HSE06 on r²SCAN geometries predicts that an O atom (bonded to 2 In, 1 Ga and 1 Zn; 3.29 Å from the defect) at an O vacancy (charge +2; the missing O was bonded to 1 Ga and 3 Zn; nearest metals Zn at 2.1 Å, Zn at 2.6 Å, Zn at 2.7 Å, Ga at 2.9 Å and In at 3.5 Å) in amorphous InGaZnO4 (remark: such values missed their lab check; a learned potential made the glass) has a ¹⁷O NMR quadrupolar coupling parameter C_Q of 2.53 MHz.